Nb(110) with 3.3 Br per nm² on its terrace, etch step *NbBr3 + *Br → NbBr4(g) (the Nb is an adatom, and takes Br from the terrace), 1.23 nm² cell by r2SCAN+rVV10 (remark: other bonds change too) => TS Bader partial charge on the reacting Br atom -0.67 e
amorphous-phase As2Se3, reaction As-Se + H2O → As-OH + H-Se of one molecule with one As-Se bond, attack at As 3-fold coordinated by Se, leaving Se 2-fold coordinated by As with a 86° bond angle, one 2.4 Å bond chosen for low TS and product energies by rev-vdW-DF2 on r2SCAN+rVV10 geometries (remark: the same calculation in r2SCAN+rVV10 missed its lab check on reaction energies; a learned potential made the glass; the molecule falls apart with next to no barrier) => Δ_rE relative to the infinitely separated molecule and glass, negative if exoergic 0.49 eV
Ca2TiO4 member of the Ruddlesden-Popper homologous series, Pbca (No. 61), (001) film strained biaxially by 0% by PBEsol (remark: not checked against measurements) => strain energy with respect to the stress-free structure 0.0 meV per formula unit, average in-plane stress (tensile positive) 0.0 GPa
an isolated pair of neutral Tc and Bi atoms, lowest electronic state found, classical scattering by the repulsive part of the potential, by centre-of-mass energy by scalar-relativistic CCSD(T) (remark: not checked against measurements; less sure, as one determinant describes the pair poorly) => elastic momentum-transfer cross section Q_m at 100 eV 5.85 Å², elastic momentum-transfer cross section Q_m at 300 eV 3.76 Å², elastic momentum-transfer cross section Q_m at 1000 eV 2.14 Å², elastic momentum-transfer cross section Q_m at 3000 eV 1.19 Å²
the reaction SiHI2* → SiI2* + H* on Si-terminated ZrSi2(021) (axes c < a < b) by harmonic transition-state theory on RPBE//rev-vdW-DF2 => log₁₀ of the forward rate constant k_f (s⁻¹) at 200 °C 7.8, log₁₀ of the forward rate constant k_f (s⁻¹) at 300 °C 8.7, log₁₀ of the forward rate constant k_f (s⁻¹) at 400 °C 9.3, log10 of the reverse rate coefficient in s⁻¹ per surface site at 300 °C, for unit coverages of the reacting species 5.0
gaseous Ru(CO)3(NMe3)⁺, doublet, cation of: tricarbonyl(trimethylamine)ruthenium by ωB97X-D3(BJ) => largest carbon–ruthenium–nitrogen bond angle 179 deg
unsupported 10-cation-layer slab model of the rutile (P42/mnm) TiO2 (001) surface, 2×2 cell, with 2 × (O replaced by 2 F) on each face per 84 Å² cell by PBEsol on r2SCAN+rVV10 geometries (remark: not checked against measurements) => surface energy (mean of both faces, relative to the crystal and free HF and H2O at 0 K) 0.5 J m⁻², energy of the exchange reaction between the bare film and HF, evolving H2O, per O replaced by 2 F (negative if exothermic) -2.067 eV, absolute electrostatic potential energy difference between the vacuum regions on either side of the slab 0.00 eV
bond scission of adsorbed Al(CH3)Br that gives Al(CH3)* and Br* on molybdenum (110) by harmonic transition-state theory on r2SCAN+rVV10//rev-vdW-DF2 (remark: the same calculation in rev-vdW-DF2 missed its lab check on barriers; a bond is so stretched that an adsorbate may be little more than its pieces) => log₁₀ of the forward rate constant k_f (s⁻¹) at 200 °C 12.2, log₁₀ of the forward rate constant k_f (s⁻¹) at 300 °C 12.2, log₁₀ of the forward rate constant k_f (s⁻¹) at 400 °C 12.2
amorphous indium zinc oxide (2:1 In:Zn) with one O replaced by N, in place of an O atom that had three In neighbors at 2.04, 2.05 and 2.11 Å, Fermi level at the bottom of the conduction band, with 1/2 N2 and 1/2 O2 as references by HISS (remark: a learned potential made the glass; not checked against measurements, and a related check on crystals missed; one site in one model; includes a lasting rearrangement of the glass) => ΔE_f (charge +1) 6.39 eV
clean RuAl(110), surface Al atom (bonded to 6 Ru and 3 Al, and to C and Mo of the adsorbate; level with the adsorbate-free surface's top heavy atom; one of 2 alike) beside intact adsorbed Mo(CO)6, areal coverage of 1.00 per square nanometer by PBEsol ΔSCF on r2SCAN+rVV10 geometries (remark: its lab check passed, but had no case like this; its calibration, in a metal, may not carry over; at best metastable, as a reacted form is lower) => BE(Al 2p3/2) relative to the Fermi edge with single-line experimental calibration 72.18 eV
the gas-phase dissociation InF3(CO)⁻ → InF2(CO)⁻ (as loosely held pieces) + F by ωB97M-V//ωB97X-D3(BJ) (remark: not checked against measurements; the ion is at best metastable) => E_diss at 0 K 3.43 eV
bare cubic TaN(100), distorted, surface Ta atom (bonded to 5 N, and to N of the adsorbate; 0.6 Å below the adsorbate-free surface's top heavy atom) beside reacted N2O (split into N2 (on Ta) and O (on Ta)), coverage 0.65 per nm² by PBEsol ΔSCF on r2SCAN+rVV10 geometries (remark: its lab check passed, but had no case like this; the thin slab distorts; the surface is metastable, as it has a lower form; the slab is probably too thin, so it may be 0.4 eV off; its calibration, in a metal, may not carry over; other products may be lower) => BE(Ta 4f7/2) relative to the Fermi edge with single-line experimental calibration 23.67 eV
clean Ru(0001), reaction HfCl4 → HfCl3* + Cl* at a full inhibitor layer of diethyl disulfide (bound by Et2S2 → 2 C2H5S*; 2.5 per nm²), surface cell area 1.57 nm², p = 10 Pa by transition-state theory on r2SCAN+rVV10 (remark: not checked against measurements; the inhibitors move aside, over an unknown barrier; the top may be a constrained point on the way into the layer; with estimated vibrations) => Arrhenius activation energy for reaction from the adsorbed state (250 °C) 0.99 eV, log10 of the prefactor of the reaction from the adsorbed state in s⁻¹ at 250 °C 13.1, log k (base 10, k in s⁻¹) for the surface reaction from the adsorbed state at 250 °C 3.6, log k_b (base 10, backward reaction, s⁻¹) at 250 °C 1.1, log10 of the gross forward rate per site in s⁻¹ at 250 °C, not corrected for the reverse reaction -2.6
clean TiN(100), reaction NMe3 → C3H8N* + H* (by C-H scission, on the surface's metal atoms; NMe3 = trimethylamine), 1.16 nm² supercell by rev-vdW-DF2//r2SCAN+rVV10 (remark: r2SCAN+rVV10 missed its lab check on barriers) => surface reaction barrier starting from the adsorbed state 1.89 eV, transition-state level, with the zero of energy at the separated reactants 0.92 eV
α-GaN, Cu_Ga defect, charge 0, spin 1, about Cs symmetry, nucleus: Ga with 4 N at 1.94 to 1.96 Å, 3.19 Å from the atom with the most spin, mean of 2 alike by r2SCAN on HSE06 geometries => ⁶⁹Ga quadrupole coupling constant 5.63 MHz, site spin magnetisation (Voronoi-cell integration) 0.000 electrons
InGaZnO4 quenched into the amorphous state at 270 K ps⁻¹, H atom (neighbours Ga at 1.59 Å (which has 4 O); nearest O at 2.41 and 2.46 Å) at interstitial H (charge -1; as H on metal; nearest metals Ga at 1.6 Å, Zn at 2.3 Å, Zn at 2.5 Å, In at 3.1 Å and Ga at 3.1 Å) by LAK on r2SCAN geometries (remark: such values missed their lab check, which had only other elements; a learned potential made the glass; usually not the lowest form at this charge) => ²H NMR quadrupolar coupling parameter C_Q 0.070 MHz, asymmetry parameter η of the electric field gradient tensor 0.05
interstitial H in amorphous In-Ga-Sn-O with an In:Ga:Sn atomic ratio of 4:1:1, simulation cell of 155 atoms, sample ID 1, Fermi level at the conduction band bottom, energies vs. ½H2 by r2SCAN (remark: a learned potential made the glass; not checked against measurements) => lowest defect formation energy over all sites, charge state +1 -1.63 eV, minimum formation energy across sites in the -1 charge state, excluding non-hydride configurations at -1 1.22 eV
OH-terminated amorphous SiO2 (4.1 OH nm⁻²), reaction C5H13O2Si* + H2O → C5H14O3Si + H* at a full inhibitor layer of trimethoxy(propyl)silane (bound by Si(nPr)(OMe)3 + H* → SiC5H13O2* + CH4O; 2.8 per nm²), surface cell area 1.45 nm², p = 10 Pa by transition-state theory on ωB97M-V//r2SCAN+rVV10 (remark: r2SCAN+rVV10 missed its lab check on layers' densities and losses; one patch of a glass that a learned potential made; the loss may only thin the layer; the slab has a lower form) => log10 of the net rate per site in s⁻¹ at 150 °C, for this reaction in the absence of competing ones -12.2, log10 of the net rate per site in s⁻¹ at 250 °C, for this reaction in the absence of competing ones -9.8, log10 of the net rate per site in s⁻¹ at 350 °C, for this reaction in the absence of competing ones -8.3, log10 of the net rate per site in s⁻¹ at 450 °C, for this reaction in the absence of competing ones -7.1
C (space group Fd-3m), Mo on C's site, neutral, 2 unpaired electrons by PBEsol (partly with r2SCAN force constants) + T-matrix and Boltzmann transport (remark: the same calculation in r2SCAN missed its lab check; leaves out scattering by the defect's spin or reorientation; rough, as it's largely extrapolated to long waves; from a small supercell, whose images affect the defect strongly) => lattice thermal conductivity at room temperature for a defect concentration of 1 × 10²¹ cm⁻³ 113 W/(m·K)
Cl transfer from adsorbed cyclo[CH(SiCl3)CHCHCHCH] to the Si-terminated IrSi(011) surface (indexed with b < a < c) to form adsorbed cyclo[CH(SiCl2)CHCHCHCH] by rev-vdW-DF2 (remark: this method missed its lab check; the barrier may be too low, as DFT didn't follow the whole path) => barrier height from the adsorbed reactant to the transition state 1.49 eV, TS energy vs. gas-phase reactant -0.34 eV
amorphous HfO2 with a surface OH density of 6.7 nm⁻², surface Hf atom (bonded to 6 O, and to O of the adsorbate; 3.0 Å below the adsorbate-free surface's top heavy atom) beside intact adsorbed BuOH, areal coverage of 0.84 per square nanometer by r2SCAN ΔSCF on r2SCAN+rVV10 geometries (remark: its lab check passed, but had no case like this; one small patch, and a learned potential made the glass; less sure for a transition metal in a compound) => Hf 4f7/2 BE shift from the substrate signal 0.43 eV, initial-state contribution to the Hf 4f7/2 core-level shift relative to the substrate peak 0.29 eV, relaxation contribution to the Hf 4f7/2 chemical shift with respect to the substrate peak 0.14 eV
gas-phase protolysis WH2Cp2 + N2H4 → WH2(NH2NH)Cp + CpH by transition-state theory with Eckart tunneling on ωB97M-V//ωB97X-D3(BJ) (remark: this method missed its lab check on rates) => decadic logarithm of the reaction rate constant in cm³ per molecule per second at 100 °C in the high-pressure limit -36.3, decadic logarithm of the reaction rate constant in cm³ per molecule per second at 200 °C in the high-pressure limit -31.7, decadic logarithm of the reaction rate constant in cm³ per molecule per second at 300 °C in the high-pressure limit -28.7, decadic logarithm of the reaction rate constant in cm³ per molecule per second at 400 °C in the high-pressure limit -26.5
diamond cubic Si (space group Fd-3m), Ta_i defect, most stable configuration of each charge state by HSE06 (remark: the spin is unsure) => ε(+1/0) − E_VBM at ΔV/V = -1.5% (hydrostatic) 0.600 eV, ε(+1/0) − E_VBM at ΔV/V = +1.5% (hydrostatic) 0.647 eV, thermodynamic transition level +1/0 above the valence band edge for -2% biaxial strain on (001), in the most stable defect orientation 0.490 eV, thermodynamic transition level +1/0 above the valence band edge for +2% biaxial strain on (001), in the most stable defect orientation 0.500 eV, ε(+1/0) − E_VBM for the lowest-energy orientation under [110] uniaxial stress at -1% strain 0.536 eV, ε(+1/0) − E_VBM for the lowest-energy orientation under [110] uniaxial stress at +1% strain 0.587 eV
Si dangling-bond defect with one Si-O and two Si-Si back bonds near the interface between the HfO2/SiO2 gate dielectric and Si(001) (model 2), 0.5 Å into the Si from interface 1, the upper (001) face of Si against SiO2, total charge 0, reaction: Si• + H2 → Si-H + H by HISS (remark: one path at one site in one model; the released atom ends up bonded, not free; the same calculation in HSE06 missed its lab check) => formation energy of the initial state from the neutral dangling bond and gas-phase H2 -0.02 eV, transition-state energy relative to the isolated neutral dangling bond and gas-phase H2 1.01 eV, formation energy of the final state from the neutral dangling bond and gas-phase H2 -1.14 eV, ΔE(∞), reactants and products each at infinite separation 0.81 eV
beryllium and silicon co-doped AlN, rocksalt phase, at 12.5% and 12.5% of the cation sites, respectively, zero external stress, random alloy modelled by one Al36Be6Si6N48 SQS by r2SCAN (remark: the same calculation in r2SCAN+rVV10 missed its lab check) => energy relative to the wurtzite phase 449.5 meV per formula unit
w-AlN, Al_i defect, S = 1/2 center, net charge +2, symmetry ~C3v by DD-PBE0 on HSE06 geometries (remark: this charge is never the stable one) => summed spin population Σρ(Al) 0.59 electrons, summed spin population Σρ(N) 0.41 electrons
amorphous In-Ga oxide (In:Ga = 3:1), O atom (bonded to 3 In; 2.52 Å from the defect) at interstitial H (charge -1; as H on metal; nearest metals In at 1.8 Å, In at 2.1 Å, In at 3.1 Å, In at 3.5 Å and In at 3.7 Å) by LAK on r2SCAN geometries (remark: such values missed their lab check; a learned potential made the glass; usually not the lowest form at this charge) => oxygen-17 quadrupolar coupling C_Q 2.99 MHz
gas-phase dissociative ionization e⁻ + ZrCl3(SMe) → ZrCl3 + SMe⁺ + 2 e⁻ by B2GP-PLYP-D3(BJ)//ωB97X-D3(BJ) (remark: not checked against measurements) => thermochemical threshold at 0 K 12.81 eV
a-In–Ga–Zn–O with cation ratio In:Ga:Zn = 2:1:1, In atom (bonded to 5 O; 2.23 Å from the defect) at an O vacancy (charge +2; the missing O was bonded to 3 In and 1 Zn; nearest metals Zn at 2.1 Å, In at 2.2 Å, In at 2.8 Å, In at 2.9 Å and Ga at 3.1 Å) by r2SCAN (remark: not checked against measurements; a learned potential made the glass; includes a lasting rearrangement of the glass; without the cell's charged background, about 0.2 eV higher per unit of positive charge; with the core hole its sign may differ) => initial-state contribution to the In 1s binding energy shift from the average over In atoms in the defect-free film 0.04 eV, initial-state ΔBE(In 1s) vs. the same atom without the defect 0.14 eV
Al(hfac) adsorbed on Al-terminated θ-CuAl2(001), hfac: hexafluoroacetylacetonate by rev-vdW-DF2 (remark: this method missed its lab check) => E_f [Al(s)/H2O(g)/CH4(g)/HF(g)/H2(g) references] 6.97 eV
S in place of an interfacial Sc atom in the Al3Sc(111)/Ti(0001) coincidence cell, 0.87 nm² of interface per solute atom, supercell with 1:4 surface cells, rotation angle 0°, in-plane strains in Ti of -1.6% and -1.6% by r2SCAN (remark: this method missed its lab check; an idealized interface, with no sites tried inside the Ti; the conductor would break within itself first) => solute-induced change in the work of separation per solute atom in the Rice-Wang model, solute on the Ti side after fracture (negative = embrittling) -1.07 eV, ΔW_sep per unit area, solute staying with the Ti slab on separation -0.20 J m⁻²
Rh(111) with adsorbed CH2CHOH by detailed balance with unit sticking on optB88-vdW//rev-vdW-DF2 (remark: the same calculation in rev-vdW-DF2 missed its lab check on binding energies) => log10 of the desorption rate constant in s⁻¹ at 200 °C 4.3, log10 of the desorption rate constant in s⁻¹ at 300 °C 6.6, log10 of the desorption rate constant in s⁻¹ at 400 °C 8.3